DFT results

Task: estimate the DFT (r2SCAN) result for cubic Li-Zr-Ir-Sn compound LiZrIrSn [F-43m] (remark: without LO-TO splitting).
Answer: maximum zone-center phonon frequency (no LO-TO splitting) 378 cm-1

Task: estimate the PET-OMAD-S (machine-learned potential) result for tetragonal Ca-Cu-Al compound Ca2Cu5Al2 [P4/mmm] (remark: without LO-TO splitting).
Answer: maximum zone-center phonon frequency (no LO-TO splitting) 324 cm-1

Task: estimate the PET-OMat-S (machine-learned potential) result for RuGe2 [Cmce] (remark: without LO-TO splitting).
Answer: maximum zone-center phonon frequency (no LO-TO splitting) 251 cm-1

Task: estimate the DFT (PBEsol) result for trigonal scandium aluminum silicide ScAlSi2 [P-3m1] (remark: without LO-TO splitting).
Answer: maximum zone-center phonon frequency (no LO-TO splitting) 423 cm-1

Q: What does SevenNet-l3i5 (machine-learned potential) give for hexagonal Hf2TeSe [P-6m2] (remark: without LO-TO splitting)?
A: The maximum zone-center phonon frequency (no LO-TO splitting) is 199 cm-1.

Task: estimate the PET-OMAD-S (machine-learned potential) result for tetragonal Sr4Ir4Ga2PbGe [I4mm] (remark: without LO-TO splitting).
Answer: maximum zone-center phonon frequency (no LO-TO splitting) 218 cm-1

Task: estimate the DFT (PBEsol) result for triclinic tungsten osmium sulfide W3OsS4 [P-1] (remark: without LO-TO splitting).
Answer: maximum zone-center phonon frequency (no LO-TO splitting) 485 cm-1

Q: What does PET-OMAD-S (machine-learned potential) give for rhombohedral Sn7Ge2Si5 [R3m] (remark: without LO-TO splitting)?
A: The maximum zone-center phonon frequency (no LO-TO splitting) is 434 cm-1.

Q: What does MACE-MPA-0 (machine-learned potential) give for orthorhombic Al5PAs4 [Imm2] (remark: without LO-TO splitting)?
A: The maximum zone-center phonon frequency (no LO-TO splitting) is 402 cm-1.

Task: estimate the BEEF-vdW result for Ag2NiSn [P4/nmm] (remark: without LO-TO splitting).
Answer: maximum zone-center phonon frequency (no LO-TO splitting) 183 cm-1

Q: What does optB88-vdW give for tetragonal thallium gold antimonide TlAu2Sb [P4/mmm] (remark: without LO-TO splitting)?
A: The maximum zone-center phonon frequency (no LO-TO splitting) is 122 cm-1.

Task: estimate the DFT (PBEsol) result for rhombohedral rubidium potassium copper arsenide Rb2KCu3As2 [R-3m] (remark: without LO-TO splitting).
Answer: maximum zone-center phonon frequency (no LO-TO splitting) 291 cm-1

Q: What does PET-OMat-S (machine-learned potential) give for tetragonal Fe-Co-Pd-Mn compound Fe4CoPdMn2 [I4/mmm] (remark: without LO-TO splitting)?
A: The maximum zone-center phonon frequency (no LO-TO splitting) is 251 cm-1.

Task: estimate the MACE-MPA-0 (machine-learned potential) result for LaAuSe2 [Pnnm] (remark: without LO-TO splitting).
Answer: maximum zone-center phonon frequency (no LO-TO splitting) 215 cm-1

Q: What does PET-OMat-S (machine-learned potential) give for monoclinic Au-Zn compound AuZn5 [P21/m] (remark: without LO-TO splitting)?
A: The maximum zone-center phonon frequency (no LO-TO splitting) is 188 cm-1.

Task: estimate the hybrid DFT (HSE06) result for tetragonal Mo-Fe-Ir compound MoFeIr2 [P4/mmm] (remark: without LO-TO splitting).
Answer: maximum zone-center phonon frequency (no LO-TO splitting) 242 cm-1

Q: What does DFT (PBEsol) give for cubic sodium thallium manganese hydride NaTlMnH6 [F-43m] (remark: not the ground state; without LO-TO splitting)?
A: The maximum zone-center phonon frequency (no LO-TO splitting) is 1672 cm-1.

Q: What does SevenNet-l3i5 (machine-learned potential) give for tetragonal strontium cobalt copper antimonide Sr2Co4CuSb3 [P-4m2] (remark: without LO-TO splitting)?
A: The maximum zone-center phonon frequency (no LO-TO splitting) is 189 cm-1.

Q: What does DFT (PBEsol) give for orthorhombic Ca-La-In-Sn compound CaLaInSn [Amm2] (remark: without LO-TO splitting)?
A: The maximum zone-center phonon frequency (no LO-TO splitting) is 163 cm-1.

Q: What does r²SCAN+D3(BJ) give for tetragonal carbon diselenide [P42/mnm] (pressure: 0.5 GPa) (remark: without LO-TO splitting)?
A: The maximum zone-center phonon frequency (no LO-TO splitting) is 1302 cm-1.

Q: What does MACE-MPA-0 (machine-learned potential) give for tetragonal Mn-Pd-Zn compound MnPd3Zn4 [P4/mmm] (remark: without LO-TO splitting)?
A: The maximum zone-center phonon frequency (no LO-TO splitting) is 198 cm-1.

Task: estimate the PET-OMAD-S (machine-learned potential) result for CdGa4Bi4Se [R3m] (remark: without LO-TO splitting).
Answer: maximum zone-center phonon frequency (no LO-TO splitting) 221 cm-1

Q: What does MACE-MPA-0 (machine-learned potential) give for Ga2SiO5 [Pnma] (remark: without LO-TO splitting)?
A: The maximum zone-center phonon frequency (no LO-TO splitting) is 1075 cm-1.

Task: estimate the PET-OMAD-S (machine-learned potential) result for Sr2Zn3Al5 [P-4m2] (remark: without LO-TO splitting).
Answer: maximum zone-center phonon frequency (no LO-TO splitting) 324 cm-1